Calculations on the homogeneous gas reaction in which ZrCl4 and Al(C2H5)3 swap ligands to yield Zr(C2H5)Cl3 and Al(C2H5)2Cl with r²SCAN-D4//ωB97X-D3(BJ) (remark: not checked against measurements) yield a H(products) − H(reactants) at 298 K of 6.8 kJ mol⁻¹.
Calculations on the gas-phase reaction cyclo[C(CCH)CHCHCHCHCH] → cyclo[C(CCH)CHCCCHCH] + H2 with PBE0-D3(BJ) (remark: not checked against measurements) yield a 298 K enthalpy of reaction of 418.3 kJ mol⁻¹ and a ΔS_rxn (298 K, 1 bar) of 136 J/(mol K).
With ωB97M-V//PBE0-D3(BJ), we obtain for the gas-phase reaction Ti(NHtBu)(OMe)3 → Ti(NH2)(OMe)3 + Me2C=CH2 (remark: not checked against measurements) a molar enthalpy of reaction, Δ_rH_m, at 298 K of 70.9 kJ mol⁻¹, a ΔG (298 K, 1 bar) of 15 kJ mol⁻¹, a ΔG (500 K, 1 bar) of -25 kJ mol⁻¹ and a ΔG (700 K, 1 bar) of -65 kJ mol⁻¹.
With ωB97M(2)//PBE0-D3(BJ), we obtain for the gas-phase reaction SiCl3OCH3 → SiCl3OCH2 + H (remark: not checked against measurements) a 298 K enthalpy of reaction of 415.0 kJ mol⁻¹.
Calculations on the oxidative addition step Ir(acac)(CO)2 (g) + HCl (g) → IrH(acac)Cl(CO)2 (g) (acac: acetylacetonate) with ωB97M-V//ωB97X-D3(BJ) (remark: this method missed its lab check on transition metals' reaction enthalpies) yield a H(products) − H(reactants) at 298 K of -44.0 kJ mol⁻¹, a reaction free energy ΔG at 100 °C and 1 bar of 8.4 kJ mol⁻¹, a reaction free energy ΔG at 200 °C and 1 bar of 22.9 kJ mol⁻¹, a reaction free energy ΔG at 300 °C and 1 bar of 37.3 kJ mol⁻¹ and a reaction free energy ΔG at 400 °C and 1 bar of 51.7 kJ mol⁻¹.
Calculations on the gas-phase protolysis Rh(CH2CHCHCH2)Cp + HCOOH → Rh(CH2CHCHCH2)(HCOO) + CpH with r²SCAN-D4//ωB97X-D3(BJ) (remark: the same calculation in ωB97M-V missed its lab check on transition metals' reaction enthalpies) yield a H(products) − H(reactants) at 298 K of 93.2 kJ mol⁻¹.
Calculations on the gas-phase reaction HfCpCl3 + Si(NH2)4 → Hf(NH2)CpCl2 + SiCl(NH2)3 (second reactant: a molecular model of an amino group; surface modeled: silicon nitride) with PW6B95-D3(BJ)//ωB97X-D3(BJ) (remark: not checked against measurements; the pair has a much lower bound form, so the molecule may stay on the site instead) yield a H(products) − H(reactants) at 298 K of 44.1 kJ mol⁻¹.
With ωB97M-V//PBE0-D3(BJ), we obtain for the gas-phase reaction RuCpEt(CO)2 + H2O → RuCp(OH)(CO)2 + C2H6 (remark: not checked against measurements) a molar enthalpy of reaction, Δ_rH_m, at 298 K of 23.6 kJ mol⁻¹, a ΔG (298 K, 1 bar) of 21 kJ mol⁻¹, a ΔG (500 K, 1 bar) of 18 kJ mol⁻¹ and a ΔG (700 K, 1 bar) of 16 kJ mol⁻¹.
Calculations on the gas-phase abstraction Ru(cymene)(tmm) + OH → Ru(cyclo[C(C(CH3)2)CHCHC(CH3)CHCH])(tmm) + H2O (cymene: p-cymene, tmm: trimethylenemethane) with r²SCAN-D4//ωB97X-D3(BJ) (remark: the same calculation in ωB97M-V missed its lab check on transition metals' reaction enthalpies) yield a H(products) − H(reactants) at 298 K of -140.2 kJ mol⁻¹.
With PW6B95-D3(BJ)//ωB97X-D3(BJ), we obtain for the gas-phase reaction HfI4 + SiH3OSiOSiH3 → Hf(SiI(OSiH3)2)I3 (second reactant: a molecular model of a twofold Si, which is a silylene; surface modeled: silica) (remark: not checked against measurements; the new group bends back onto the metal, which a surface may not allow; the bond is only partly broken in the product) a H(products) − H(reactants) at 298 K of -79.1 kJ mol⁻¹.
With CCSD(T)//ωB97X-D3(BJ), we obtain for the gas-phase formation of SiCl3OCHO and HCl from SiCl4 and HCOOH by protonolysis a H(products) − H(reactants) at 298 K of -2.6 kJ mol⁻¹.
Calculations on the gas-phase reaction InH2Me → InH + CH4 with PBE0-D3(BJ) (remark: not checked against measurements) yield a molar enthalpy of reaction, Δ_rH_m, at 298 K of -21.0 kJ mol⁻¹ and a ΔS_rxn at 298 K and 1 bar of 103 J/(mol K).
Calculations on the formation of IrH(Me-amd)(NH2)(CO)2 from Ir(Me-amd)(CO)2 and NH3 by gas-phase oxidative addition (Me-amd: N,N'-dimethylacetamidinate) with PBE0-D3(BJ)//ωB97X-D3(BJ) (remark: the same calculation in ωB97M-V missed its lab check on transition metals' reaction enthalpies) yield a H(products) − H(reactants) at 298 K of 43.1 kJ mol⁻¹.
Calculations on the homogeneous gas-phase silylation step TaBr5 + SiHCl3 → Ta(SiCl3)Br4 + HBr with r²SCAN-D4//ωB97X-D3(BJ) (remark: not checked against measurements) yield a H(products) − H(reactants) at 298 K of 121.8 kJ mol⁻¹.
With r²SCAN+rVV10//PBE0-D3(BJ), we obtain for the gas-phase reaction Rh2Cl2(PF3)4 → Rh2Cl2(PF3)3 + PF3 (remark: not checked against measurements) a 298 K enthalpy of reaction of 231.0 kJ mol⁻¹.
Calculations on the gas-phase reaction SeHMe → Se + CH4 with ωB97M-V//PBE0-D3(BJ) (remark: not checked against measurements) yield a molar enthalpy of reaction, Δ_rH_m, at 298 K of 134.8 kJ mol⁻¹, a ΔG (298 K, 1 bar) of 106 kJ mol⁻¹, a ΔG (500 K, 1 bar) of 87 kJ mol⁻¹ and a ΔG (700 K, 1 bar) of 68 kJ mol⁻¹.
With r²SCAN+rVV10//PBE0-D3(BJ), we obtain for the gas-phase reaction AlH2F → AlF + H2 (remark: not checked against measurements) a 298 K enthalpy of reaction of 72.6 kJ mol⁻¹.
With r²SCAN-D4//PBE0-D3(BJ), we obtain for the gas-phase reaction Co(dmap)3 + H2O → Co(OH)(dmap)2 + Hdmap (dmap: 1-dimethylamino-2-propoxo) (remark: not checked against measurements; a ground state's spin is unsure) a molar enthalpy of reaction, Δ_rH_m, at 298 K of 5.4 kJ mol⁻¹.
With RPBE//PBE0-D3(BJ), we obtain for the gas-phase reaction Sc(Me-amd)Cp2 → Sc(CH3NC(CH3)NCH2)Cp2 + H (Me-amd: N,N'-dimethylacetamidinate) (remark: not checked against measurements) a 298 K enthalpy of reaction of 323.0 kJ mol⁻¹.
With ωB97M-V//ωB97X-D3(BJ), we obtain for the oxidative addition Ir(CH2CHCH2)(CO)3(g) + HCl(g) → IrH(CH2CHCH2)Cl(CO)3(g) (remark: this method missed its lab check on transition metals' reaction enthalpies; the path may end in a higher isomer of the product) a H(products) − H(reactants) at 298 K of -30.4 kJ mol⁻¹, a reaction free energy ΔG at 100 °C and 1 bar of 18.1 kJ mol⁻¹, a reaction free energy ΔG at 200 °C and 1 bar of 31.7 kJ mol⁻¹, a reaction free energy ΔG at 300 °C and 1 bar of 45.4 kJ mol⁻¹ and a reaction free energy ΔG at 400 °C and 1 bar of 59.1 kJ mol⁻¹.
Calculations on the gas-phase reaction CF3CHCHC(CF3)O → CF3CHCHCO + CF3 with PBE0-D3(BJ) (remark: not checked against measurements) yield a 298 K enthalpy of reaction of 301.3 kJ mol⁻¹ and a ΔS_rxn (298 K, 1 bar) of 199 J/(mol K).
With r²SCAN+rVV10//PBE0-D3(BJ), we obtain for the gas-phase reaction Zn(C2H5)(hfac) → ZnH(hfac) + C2H4 (hfac: hexafluoroacetylacetonate) (remark: the same calculation in ωB97M-V missed its lab check) a 298 K enthalpy of reaction of 108.2 kJ mol⁻¹.
With optB88-vdW//PBE0-D3(BJ), we obtain for the gas-phase reaction CH3N(CH3)CH2CH2NCH2 → HN(CH3)2 + CH2CHNCH2 (remark: not checked against measurements) a 298 K enthalpy of reaction of 56.6 kJ mol⁻¹.
With r²SCAN-D4//PBE0-D3(BJ), we obtain for the gas-phase reaction Sn(tBu)4 → SnH(tBu)3 + Me2C=CH2 (remark: not checked against measurements) a molar enthalpy of reaction, Δ_rH_m, at 298 K of 71.5 kJ mol⁻¹.
With PBE0-D3(BJ), we obtain for the gas-phase reaction Si(NEtMe)4 → Si(NHMe)(NEtMe)3 + C2H4 (remark: not checked against measurements) a molar enthalpy of reaction, Δ_rH_m, at 298 K of 94.7 kJ mol⁻¹ and a ΔS_rxn at 298 K and 1 bar of 175 J/(mol K).
Calculations on the gas-phase reaction SiH3Br → SiH3 + Br with r²SCAN-D4//PBE0-D3(BJ) (remark: not checked against measurements) yield a 298 K enthalpy of reaction of 373.8 kJ mol⁻¹.
Calculations on the gas-phase reaction WF5 + NH3 → WF4(NH2) + HF with PBE0-D3(BJ) (remark: not checked against measurements) yield a molar enthalpy of reaction, Δ_rH_m, at 298 K of -25.8 kJ mol⁻¹ and a ΔS_rxn at 298 K and 1 bar of -22 J/(mol K).
With optB88-vdW//PBE0-D3(BJ), we obtain for the gas-phase reaction HCOOH → H2O + CO (remark: not checked against measurements) a 298 K enthalpy of reaction of 58.0 kJ mol⁻¹.
Calculations on the addition reaction RuO4 + NH3 → RuO3(NH2)(OH) in the gas phase with PW6B95-D3(BJ)//ωB97X-D3(BJ) (remark: not checked against measurements; a species has a lower, rearranged form) yield a H(products) − H(reactants) at 298 K of 94.5 kJ mol⁻¹.
With ωB97M-V//ωB97X-D3(BJ), we obtain for the gas-phase protolysis Ru(C2H5)Cp(CO)2 + CH3OH → Ru(C2H5)(CH3O)(CO)2 + CpH (remark: this method missed its lab check on transition metals' reaction enthalpies) a H(products) − H(reactants) at 298 K of 180.4 kJ mol⁻¹, a reaction free energy ΔG at 100 °C and 1 bar of 172.3 kJ mol⁻¹, a reaction free energy ΔG at 200 °C and 1 bar of 170.3 kJ mol⁻¹, a reaction free energy ΔG at 300 °C and 1 bar of 168.4 kJ mol⁻¹ and a reaction free energy ΔG at 400 °C and 1 bar of 166.5 kJ mol⁻¹.
Calculations on the gas-phase reaction Rh(MeCp)(chd) + NH3 → Rh(NH2)(chd) + MeCpH (chd: 1,3-cyclohexadiene) with r²SCAN-D4//PBE0-D3(BJ) (remark: not checked against measurements) yield a molar enthalpy of reaction, Δ_rH_m, at 298 K of 190.8 kJ mol⁻¹.
Calculations on the gas-phase reaction BH2F → BH + HF with ωB97M-V//PBE0-D3(BJ) (remark: not checked against measurements) yield a molar enthalpy of reaction, Δ_rH_m, at 298 K of 489.9 kJ mol⁻¹, a ΔG (298 K, 1 bar) of 453 kJ mol⁻¹, a ΔG (500 K, 1 bar) of 427 kJ mol⁻¹ and a ΔG (700 K, 1 bar) of 401 kJ mol⁻¹.